First-principles data

## Nb_6 cluster on monolayer MoS2, lowest form found, unreacted with the surface
r²SCAN+rVV10 results
remark: this method missed its lab check
binding energy per atom relative to isolated adatoms (positive = bound): 2.03 eV
formation energy per atom relative to the bulk metal: 2.10 eV
cohesive energy per atom of the adsorbed cluster, including its bonding to the surface, vs. free atoms (positive = bound): 4.66 eV

## gas-phase reaction NbO(OtBu)3 → NbO(OH)(OtBu)2 + Me2C=CH2
r²SCAN-D4//PBE0-D3(BJ) results
remark: not checked against measurements
ΔH‡_298K for a single step: 197.8 kJ mol⁻¹

## gaseous B(OEt)⁻, doublet, in loosely held pieces, anion of: ethoxoboron
ωB97X-D3(BJ) results
stockholder (Hirshfeld) charge on B: -0.42 e
Hirshfeld Nα − Nβ for the B atom: 0.00

## bare W(110), reaction [C2H3O2]* + MoF6 → F* + [C2H3O2]MoF5* at a full inhibitor layer of acetic acid (bound by AcOH → C2H3O2* + ½ H2; 7.4 per nm²), 1.48 nm² cell, gas at 10 Pa
transition-state theory on r²SCAN+rVV10 results
remark: not checked against measurements; each molecule is taken to wait as the bound ion; the adsorbed precursor is ionized, so this holds only at about one per cell; with estimated vibrations
activation energy for reaction out of the adsorbed state from the Arrhenius equation at 400 °C: 3.19 eV
log10 of the prefactor of the reaction from the adsorbed state in s⁻¹ at 400 °C: 12.0
log10[k(400 °C)/s⁻¹] for the adsorbed precursor state reacting: -11.9

## isolated neutral He–Rb diatomic system, lowest electronic state found, relative to the separate atoms
scalar-relativistic CCSD(T) results
remark: not checked against measurements
interaction energy ΔE_int at 0.7 Å: 76.99 eV
interaction energy ΔE_int at 0.8 Å: 51.42 eV
interaction energy ΔE_int at 0.9 Å: 35.95 eV
interaction energy ΔE_int at 1 Å: 25.82 eV
interaction energy ΔE_int at 1.1 Å: 18.72 eV
interaction energy ΔE_int at 1.2 Å: 13.56 eV

## amorphous oxide with a metal composition of In:Ga:Zn = 5:1:6, O atom (bonded to 1 In and 3 Zn at 1.94 to 2.08 Å), defect-free, quenched sample 3
r2SCAN results
remark: such values missed their lab check; a learned potential made the glass
nuclear quadrupole coupling constant C_Q of ¹⁷O: -1.94 MHz
asymmetry parameter η of the electric field gradient tensor: 0.86

## an interstitial O2 molecule in amorphous Ga2O3, at a site beside a void where it rests at charge 0 as a triplet O2 molecule, with O bonded to no metal, and O bonded to no metal, Fermi level at the conduction band minimum, against O2 gas
HSE06 (relaxed in HSE06) results
remark: a learned potential made the glass; not checked against measurements, and a related check on crystals missed; without dispersion; one site in one model
ΔEf (charge 0): 0.66 eV
ΔEf (charge -1): -0.28 eV
ΔEf (charge -2): -1.30 eV

## aqueous oxidation of the Si-Si bond of Si(SiH3)2(OH)-SiH3 (a cluster model of silicon) by H2O2 with H3O⁺, 3 further explicit waters, etchant at 1 mol/L, its parts already together, one-step oxidation
ωB97M-V/SMD//B3LYP-D4 results
remark: this method missed its lab check
gas-phase electronic term ΔE‡_gas of the Gibbs energy of activation at 25 °C: -1.3 kJ mol⁻¹
continuum solvation contribution to the Gibbs energy of activation at 25 °C: 70.5 kJ mol⁻¹
vibrational zero-point term in the activation Gibbs energy at T = 25 °C: -3.0 kJ mol⁻¹
finite-temperature enthalpy correction to the Gibbs free energy barrier (without ZPVE) at 25 °C: 1.2 kJ mol⁻¹
entropic contribution (−TΔS‡) to the Gibbs free energy of activation at 25 °C: 51.1 kJ mol⁻¹

## one Bi atom on free-standing graphene with a divacancy whose 4 rim atoms are replaced by N and O in turn
RPBE on r²SCAN+rVV10 geometries results
remark: the same calculation in r2SCAN+rVV10 missed its lab check; may not be converged; the highest hop lies on one face, not in the crossing
energy of the transition state for crossing the sheet, with the free atom as zero: 1.66 eV
relative energy of the pass-through transition state (zero: adatom on pristine sheet): 1.55 eV

## antipolar Pbca-HfO2 with 6.25% of the host cations replaced by gadolinium and 6.25% by tantalum, stress-free, one quasi-random Hf28Gd2Ta2O64 cell
r²SCAN+rVV10 results
ECN(O): 3.4
average bond distance of O to its bonded neighbors: 2.131 Å

## zinc blende SiGe, interstitial H (H(i)), an ordered alloy, net spin 0 μB at charge +1 and 1 μB at charge 0, in a metastable form at charge 0
HSE06 results
remark: one charge is never the lowest (negative U); such energies were too low in their lab check
vertical optical emission energy, conduction band to defect, charge +1 before capture: 0.19 eV
E_abs for electron photoemission to the conduction band from q = 0 (vertical): 0.33 eV
vertical emission energy for radiative hole capture at charge state 0: 0.77 eV
vertical absorption energy for exciting a valence band electron to the defect at charge +1: 0.90 eV

## isolated neutral Li–Ru diatomic system, lowest electronic state found, relative to the separate atoms
scalar-relativistic LDA results
remark: not checked against measurements
interaction energy ΔE_int at 1.4 Å: 1.852 eV
interaction energy ΔE_int at 1.5 Å: 0.763 eV
interaction energy ΔE_int at 1.6 Å: -0.088 eV
interaction energy ΔE_int at 1.8 Å: -1.021 eV
interaction energy ΔE_int at 2 Å: -1.769 eV

## unsupported 6-cation-layer (101) slab cleaved from ferroelectric o-HfO2 (Pca21), polar axis c, with 1 × (F⁻ added on the positive face and O replaced by F on the negative face) per 36 Å² cell
r²SCAN+rVV10 results
remark: not checked against measurements
mean bond length of F bound to 1 cation (at the polarization's positive face): 1.93 Å
mean Bader charge of F bound to 1 cation (at the polarization's positive face): -0.73 e
avg. O bond length (O CN = 2, positive polar face): 2.00 Å
mean Bader partial charge on oxygen atoms bridging 2 cations at the face toward which the polarization points: -1.27 e
avg. O bond length (O CN = 3, positive polar face): 2.12 Å
mean Bader partial charge on oxygen atoms bridging 3 cations at the face toward which the polarization points: -1.31 e

## single Ca atom on freestanding h-BN monolayer with a 21.8° tilt grain boundary of pentagon-heptagon (5-7) pairs containing B-B bonds, where it lands from below
r²SCAN+rVV10 results
Bader charge of Ca: 0.85 e
μ_Ca (Hirshfeld): 0.51 μ_B
total magnetisation: 0 μ_B
minimum Ca–B separation: 2.50 Å

## 2H-MoSe2 (P63/mmc) with P on 6.25% of the Se sites (2.0×10²¹ cm⁻³), bulk layered crystal, periodic array of neutral dopants, at the undoped r2SCAN+rVV10 lattice, no spin-orbit coupling
HSE06 on r²SCAN+rVV10 geometries results
remark: not checked against measurements; its carriers are neither clearly free nor bound
conduction-band shift ΔEc relative to the undoped crystal, aligned at the host cores: 0.077 eV
spectral weight PKm(k) of the conduction band edge state: 95 %
P character of the CBM: 0.7 %

## amorphous oxide with a metal composition of In:Ga:Zn = 10:1:1, In atom (bonded to 6 O; 3.54 Å from the defect) at an O vacancy holding one H (charge -1; as H on metal; the missing O was bonded to 4 In; nearest metals In at 2.2 Å, In at 2.2 Å, In at 2.2 Å, In at 2.3 Å and In at 3.6 Å)
r2SCAN results
remark: not checked against measurements; a learned potential made the glass; it may ionize in a larger cell; metals trap two of the electrons, and in HSE06 such forms are almost never as stable as charge +1; without the cell's charged background, about 0.2 eV higher per unit of positive charge; with the core hole its sign may differ
initial-state In 1s core-level binding energy shift relative to the In average in the defect-free film: -0.50 eV
initial-state ΔBE(In 1s) vs. the same atom without the defect: 0.04 eV